Calculated properties

reaction Mo((CH3)3CN)2(CH3)Cl* + H* → Mo((CH3)3CN)2Cl* + CH4* on Mo(110) by harmonic transition-state theory on rev-vdW-DF2 (remark: this method missed its lab check on barriers; further bonds break past the saddle) → log10 of the backward rate constant in s⁻¹ (300 °C, per site at unit coverages) 4.3
SiCl(CH3)3(ads) → SiCl(CH3)2(ads) + CH3(ads) on Ru(0001) by harmonic transition-state theory on RPBE//rev-vdW-DF2 (remark: only an estimate, as no saddle converged; further bonds break past the saddle) → log10 of the backward rate constant in s⁻¹ (300 °C, per site at unit coverages) -5.6, log10 of the reaction probability per collision from the gas (300 °C) -20.2
the reaction Mo(NH3)I4* → Mo(NH2)(HI)I3* on Mo/N-terminated β-Mo2N(001) by harmonic transition-state theory on RPBE//rev-vdW-DF2 (remark: the program warned about an electronic state; close to its periodic image, so may depend on the cell's size; only an estimate, as no saddle converged; a reactant or product has no intact minimum) → log10 of the backward rate constant in s⁻¹ (300 °C) -6.8
SiClN(CH3)2* → SiN(CH3)2* + Cl* on the Si/Ti-terminated C54-TiSi2(131) surface (lattice parameters a < b < c) by harmonic transition-state theory on rev-vdW-DF2 (remark: this method missed its lab check on barriers; no saddle, as the path falls straight to the products; a reactant or product has no intact minimum) → log10 of the backward rate constant in s⁻¹ (300 °C, per site at unit coverages) 7.8
reaction Al(CH3)2(Cp)* → Al(CH3)2* + (Cp)* on Al/Ni-terminated NiAl(110) by harmonic transition-state theory on RPBE//rev-vdW-DF2 (remark: no saddle was found on the path) → log10 of the backward rate constant in s⁻¹ (300 °C, per site at unit coverages) 8.3, log10 of the reaction probability per collision from the gas (300 °C) -10.5
dissociation of adsorbed CH3CCHC(CH2)O to adsorbed CH3CCHCCH2 and O on Sc/Si-terminated ScSi(010) (unit cell with c < a < b) by harmonic transition-state theory on RPBE//rev-vdW-DF2 (remark: the program warned about an electronic state) → log10 of the backward rate constant in s⁻¹ (300 °C, per site at unit coverages) 0.4
decomposition of H2O* to OH* + H* over silicon-terminated tetragonal MoSi2(112) with preadsorbed oxygen (12.1 atoms/nm²), supercell area of 1.24 nm² by harmonic transition-state theory on RPBE//rev-vdW-DF2 (remark: the surface itself rearranges; the layer rearranges into a higher form than its reference, and a lower one may exist; the layer has a lower arrangement that the search missed; may include a further rebuilding of the surface) → log10 of the backward rate constant in s⁻¹ (300 °C, per site at unit coverages) -2.0
the reaction Sc(CH3CH(CH2)CH3)Cp2* → Sc(CH3C(CH2)CH3)Cp2* + H* on Al/Sc-terminated Al3Sc(111) by harmonic transition-state theory on RPBE//rev-vdW-DF2 → log10 of the backward rate constant in s⁻¹ (300 °C, per site at unit coverages) 7.6